{"formula": "(111)-oriented fluorite-type PtAl2 surface", "xc": "r²SCAN", "surface formation energy [J m-2]": 1.29}